DFT results

formula & space group & case & theory & remark & net spin on all the Hf atoms [electrons] & net spin on all the In atoms [electrons] & net spin on all the O atoms [electrons] \\
\hline
monoclinic HfO$_2$ & P2$_1$/c & In$_\text{Hf}$–V$_\text{O}$ pair, q = 0, S = 1/2, 3-fold coordinated O site with a mean Hf–O distance of 2.08 Å, approximate C1 symmetry & PBEsol on HSE06 geometries & this charge is never the stable one & 0.26 & 0.30 & 0.44 \\